crystal & symmetry & case & theory & remark & result \\
\hline
fluorinated wurtzite ZnO(10-10), with 11.9 F per nm² & - & band of the Zn-F stretch of F bonded to two Zn (mixed with the antisymmetric Zn-F stretch of F bonded to two Zn; antisymmetric Zn-F stretch of F bonded to three Zn; one mode per cell), 1.3 nm² cell & DFT-PBEsol & not checked against measurements & infrared intensity (per cell, field normal to the surface) 0.0 km/mol \\
ZrCp(NMe2)3 adsorbed on amorphous InGaZnO4 with 6.9 OH per nm² & - & coverage 0.86 per nm², reacted: ZrC11H24N3 (with H from the surface, on Ga and O) & r2SCAN+rVV10 & not checked against measurements; one small patch, and a learned potential made the glass; the surface is metastable, as it has a lower form; other products may be lower & reactive adsorption energy from the gas (negative if exothermic) -2.47 eV \\
4H-SiC & P63mc & As on Si's site next to a vacancy of C, on the hexagonal site of C and the hexagonal site of Si, net spin 0 μB at charge +1 and 1 μB at charge 0 & DFT-HSE06 & such values missed their lab check & emission width at 0 K (hole capture at charge 0) 0.36 eV \\
CH3NCCH adsorbed on Sc/Si-terminated ScSi(010) (axes c < a < b) & - & - & r2SCAN+rVV10//rev-vdW-DF2 & the same calculation in rev-vdW-DF2 missed its lab check & formation energy (against CH4(g), NH3(g) and H2(g)) 3.04 eV \\
amorphous indium gallium zinc oxide with an atomic ratio of In:Ga:Zn = 5:1:6 & - & Zn atom (bonded to 5 O; 3.51 Å from the defect) at interstitial H (charge -1; as H on metal; nearest metals In at 1.9 Å, Zn at 1.9 Å, Zn at 3.0 Å, In at 3.1 Å and In at 3.3 Å) & LAK on r2SCAN geometries & such values missed their lab check; a learned potential made the glass; usually not the lowest form at this charge & quadrupole coupling C_Q of ⁶⁷Zn 23.6 MHz \\
Ru & P6$_{3}$/mmc, no. 194 & zinc on the ruthenium site at the prism-plane a-type edge dislocation, Burgers vector b = 1/3⟨11-20⟩, dislocation line ∥ [0001], glide plane (1$\bar{1}$00), defect spacing along the line 8.5 Å & DFT-PBEsol & the same calculation in r2SCAN missed its lab check in other metals & binding energy to the dislocation (positive if they attract) 1.08 eV \\
monoclinic ZrO2 & P21/c & Nb on Zr's site next to interstitial H, charge 0, C1 symmetry, atom: the defect's H, with 1 Nb, 2 O and 1 Zr as neighbours & DFT-r2SCAN & - & single-atom (Einstein) wavenumber (stiffest axis, with all other atoms held) 1889 cm-1; single-atom (Einstein) wavenumber (middle axis, with all other atoms held) 1191 cm-1; single-atom (Einstein) wavenumber (softest axis, with all other atoms held) 948 cm-1 \\
an isolated pair of neutral Na and Au atoms & - & lowest electronic state found, relative to the separate atoms & scalar-relativistic PBE0 & not checked against measurements & interaction energy (0.25 Å apart) 8278.8 eV; interaction energy (0.3 Å apart) 5299.6 eV; interaction energy (0.35 Å apart) 3565.0 eV; interaction energy (0.4 Å apart) 2494.5 eV; interaction energy (0.45 Å apart) 1788.6 eV; interaction energy (0.5 Å apart) 1302.5 eV \\
the aqueous cleavage of the Si-N bond of Si(OH)3-NH2 (a cluster model of silicon nitride) by water (helped by acetic acid) & - & 3 further explicit waters, etchant at 1 mol/L, associative path & LC-ωPBE-D3(BJ)/SMD//B3LYP-D4 & this method missed its lab check & Gibbs energy of the reactant complex relative to the separated reactants (25 °C) 2.3 kJ/mol; Gibbs energy of the first transition state relative to the separated reactants (Si-O forms and H transfer, 25 °C) 18.6 kJ/mol; Gibbs energy of the intermediate relative to the separated reactants (adduct, 25 °C) -12.0 kJ/mol; Gibbs energy of the second transition state relative to the separated reactants (Si-N breaks, 25 °C) 4.1 kJ/mol; Gibbs energy of the product complex relative to the separated reactants (25 °C) -56.1 kJ/mol \\
gas-phase reaction Be(OtBu)2 → Be(OtBu) + OtBu & - & - & ωB97M(2)//PBE0-D3(BJ) & not checked against measurements & bond dissociation enthalpy at 298 K 512.6 kJ/mol \\
gaseous GeH2Br & - & name: bromogermyl radical & r2SCAN-D4//ωB97X-D3(BJ) & not checked against measurements & vertical ionization energy 8.85 eV; adiabatic ionization energy 7.99 eV; vertical electron affinity 1.51 eV; adiabatic electron affinity 2.32 eV; anion vertical detachment energy 2.86 eV \\
splitting of adsorbed Ta(NH$_{3}$)Br$_{3}$ into adsorbed Ta(NH$_{2}$)Br$_{3}$ and one hydrogen adatom on the nitrogen-terminated (10$\bar{1}$1) plane of epsilon-phase TaN & - & - & r2SCAN+rVV10//rev-vdW-DF2 & the same calculation in rev-vdW-DF2 missed its lab check & activation barrier from the adsorbed reactant 1.06 eV \\
dried amorphous SiO$_{2}$ substrate with exposed, strained silicon sites and 1.4 × 10¹⁴ free OH groups per cm² & - & O atom (in C5H7O2; bonded to C, and to Si of the surface; O-C 1.30 Å, O-surface Si 1.74 Å) of reacted acetylacetone (enol) (split into C5H7O2 (on Si) and H (on O)), adsorbate coverage of 0.69 per nm² & r2SCAN+rVV10 & one small patch, and a learned potential made the glass; the surface is metastable, as it has a lower form; other products may be lower & height above the adsorbate-free surface's top heavy atom 0.4 Å \\
splitting of surface-bound SiF$_{3}$I into surface-bound SiF$_{3}$ and one iodine adatom on the silicon/titanium-terminated (131) face of C54 TiSi$_{2}$ (a-axis shortest, c-axis longest) & - & - & RPBE//rev-vdW-DF2 & not checked against measurements & reaction energy (each species adsorbed separately) -1.77 eV \\
amorphous indium gallium zinc oxide with an atomic ratio of In:Ga:Zn = 2:2:1 & - & H atom (of a hydroxyl; nearest O at 0.991 and 1.67 Å; its O has In at 2.08 Å (which has 5 O), In at 2.13 Å (6 O)) at interstitial H (charge -1; as a hydroxyl; nearest metals Ga at 2.4 Å, In at 2.6 Å, In at 2.6 Å, In at 2.6 Å and In at 2.9 Å) & HSE06 on r2SCAN geometries & such values missed their lab check, which had only other elements; a learned potential made the glass; it may ionize in a larger cell; metals trap two of the electrons, and in HSE06 such forms are almost never as stable as charge +1 & quadrupole coupling C_Q of ²H 0.208 MHz; field-gradient asymmetry η 0.06 \\
clean Cu(100) & - & ordered monolayer of the sulfonic acid C18H38O3S (R-SO3H → RSO3* + ½ H2, R = octadecyl) & optB88-vdW on rev-vdW-DF2 geometries & not checked against measurements; a small difference, which magnifies errors & reaction energy per added molecule (on going from 3.94 to 4.51 per nm², negative if favourable) -4.0 eV; reaction energy per added molecule (on going from 4.51 to 5.26 per nm², negative if favourable) -3.1 eV \\
the gas-phase reaction SiH3(CF3) → SiH2 + CHF3 & - & - & PBE0-D3(BJ) & - & reaction enthalpy at 298 K 209.3 kJ/mol; reaction entropy at 298 K and 1 bar 154 J/(mol K) \\
MoSi$_{2}$ & I4/mmm, no. 139 & freestanding 0.68 nm (110) film, 3 layers of atoms, upper face decorated with ordered fluorine adatoms at an areal density of 5.6 nm⁻² & DFT-r2SCAN & - & height of F above the film's highest atom 1.66 Å; shortest distance from adsorbed F to Si 1.66 Å \\
Pt_5 on α-Al$_{2}$O$_{3}$(0001) with 15.3 μ-OH per nm² (hydroxylated surface) & - & lowest-energy structure found, unreacted with the surface & rev-vdW-DF2 & the same calculation in r2SCAN+rVV10 missed its lab check & binding energy per atom against isolated adatoms (positive if bound) 1.67 eV; energy to detach one atom as an isolated adatom 2.57 eV; energy per atom relative to the bulk metal 2.20 eV; energy to split into adsorbed clusters of 3 and 2 atoms 3.00 eV \\
gaseous CH3C(CH3)O & - & 10 Pa in 100 Pa of N2 & unimolecular rate theory on ωB97M(2)//PBE0-D3(BJ) & the same calculation in ωB97M-V missed its lab check on main-group rates; faster routes may be missing & log10 of an upper bound on the total one-step unimolecular decomposition rate in s⁻¹ (100 °C) -30.9; log10 of an upper bound on the total one-step unimolecular decomposition rate in s⁻¹ (200 °C) -20.3; log10 of an upper bound on the total one-step unimolecular decomposition rate in s⁻¹ (300 °C) -13.5; log10 of an upper bound on the total one-step unimolecular decomposition rate in s⁻¹ (400 °C) -8.8; temperature at which an upper bound on the total one-step unimolecular decomposition rate reaches 0.01 s⁻¹ 645 °C \\
InGaZnO$_{4}$ (R3m) doped with zirconium to 7.7×10²⁰ atoms/cm³ (6.25% of the zinc sites) & - & periodically doped crystal, Ga and Zn segregated by layer, neutral dopants, cell held at the pristine r2SCAN size and shape, no spin-orbit interaction & LAK on r2SCAN geometries & not checked against measurements & number of free electrons per dopant 2 \\
amorphous indium gallium zinc oxide with an atomic ratio of In:Ga:Zn = 1:1:2 & - & O atom (bonded to 1 Ga and 2 Zn; 3.44 Å from the defect) at an O vacancy holding one H (charge -1; as H on metal; the missing O was bonded to 2 Ga and 1 Zn; nearest metals In at 1.8 Å, Zn at 2.1 Å, Ga at 2.7 Å, In at 3.0 Å and Ga at 3.1 Å) & DFT-r2SCAN & such values missed their lab check; a learned potential made the glass; it may ionize in a larger cell; metals trap two of the electrons, and in HSE06 such forms are almost never as stable as charge +1 & quadrupole coupling C_Q of ¹⁷O 5.54 MHz; field-gradient asymmetry η 0.35 \\
fourth transition state in the aqueous cleavage of the Si-N bond of Si(NHSiH3)3-NH2 (a cluster model of silicon nitride) by HO2⁻ (keeping its O-O bond) & - & 3 further explicit waters, etchant at 1 mol/L, associative path; at this point: Si-N breaks & B3LYP-D4/C-PCM & - & Si-N distance (bond to the leaving group) 2.771 Å; magnitude of the imaginary frequency 91 cm-1 \\
substitutional N on the O site in amorphous In-Zn-O (In:Zn = 1:5) & - & charge +1, as N bonded to an O, with O bonded to Zn at 1.94 Å, In at 2.20 Å, In at 2.56 Å, and N bonded to Zn at 1.95 Å, In at 2.11 Å, In at 2.29 Å & DFT-r2SCAN & a learned potential made the glass & O-N bond length 1.523 Å; highest harmonic wavenumber of the defect's atoms, with the host held 785 cm-1; Bader charge of that O -0.90 e; Bader charge of that N -0.85 e \\
inward hopping of H at the Al termination of Al$_{3}$Ti(110) & - & without tunnelling corrections, from the most favourable site in the first 2.15 Å below the surface to the most favourable one 2.15–4.3 Å deep, 1.4 H atoms/nm² & r2SCAN+rVV10 + harmonic transition-state theory on rescaled rev-vdW-DF2 geometries and vibrations & not checked against measurements & log10 of the rate constant in s⁻¹ (200 °C) 10.7; log10 of the rate constant in s⁻¹ (300 °C) 11.1; log10 of the rate constant in s⁻¹ (400 °C) 11.4 \\
w-Al$_{0.83}$Sc$_{0.17}$N:Ga with Ga at 8.33% of cation sites & - & cell and ions relaxed to zero stress, one Al$_{36}$Sc$_{8}$Ga$_{4}$N$_{48}$ SQS cell, single ferroelectric domain & DFT-r2SCAN & not checked against measurements & elastic constant C11 347 GPa; elastic constant C12 143 GPa; elastic constant C13 121 GPa; elastic constant C33 293 GPa; elastic constant C44 107 GPa \\
perovskite-phase SrTiO$_{3}$ with Ba occupying 3 of the Sr sites in 4 formula units & - & lowest arrangement found, (110) film clamped to the lattice of SrRuO3, space group Pmm2, pseudocubic axes a ≤ b & DFT (LDA) & not checked against measurements; for one orientation of the dopants; the cell is polar, so this may be a frozen ferroelectric's response; omits the quantum motion that keeps real SrTiO3 non-polar; includes local shifts around the defects & ionic polarization from formal charges 14.1 μC/cm² \\
electron-impact ion-pair formation from gas-phase BHI2 giving BI2⁺ and H⁻ & - & - & r2SCAN-D4//ωB97X-D3(BJ) & not checked against measurements & thermochemical threshold energy at 0 K 10.30 eV \\
polar orthorhombic (Pca21) ZrO2 with Ba on 3.12% of the cation sites and compensating vacancies on 1.56% of the O sites & - & clamped to the polar phase's (001) plane at -1% biaxial strain, in its own lowest orientation, one quasi-random Zr31BaO63 cell & DFT-r2SCAN & not checked against measurements & energy relative to the polar Pca21 film 0.0 meV per formula unit \\
Ti2CN & I41/amd & H trapped at a vacancy of Ti, H next to 1 C, including the vacancy's formation, H taken from H2 gas, removed Ti referred to the pure element & RPBE on rescaled r2SCAN geometries & not checked against measurements & solution energy (without zero-point energy) 5.06 eV; solution energy (with zero-point energy from r2SCAN) 5.16 eV \\
H interstitial in amorphous In-Ga-Zn-O (In:Ga:Zn = 2:1:2) & - & model 4 (161 atoms/cell) & r2SCAN + transition-state theory & a learned potential made the glass; the activation energy is too high, to judge by measurements; corrected for the glass's own relaxation & activation energy of the defect's diffusivity (charge +1, 100 to 400 °C) 1.17 eV; log10 of the diffusivity's Arrhenius prefactor in cm²/s (charge +1, 100 to 400 °C) -1.9 \\
bare buckled-dimer Ge(100), p(2×2) cell, following chlorine adsorption to 3.1 × 10¹⁴ cm⁻² & - & reaction 1/2 Cl2(g) → Cl(surface), 1.28 nm² surface cell & rev-vdW-DF2//r2SCAN+rVV10 & r2SCAN+rVV10 missed its lab check on metals & mean reaction energy (from zero up to this coverage) -2.00 eV; mean reaction energy (from 1.6 per nm² up to this coverage) -1.97 eV \\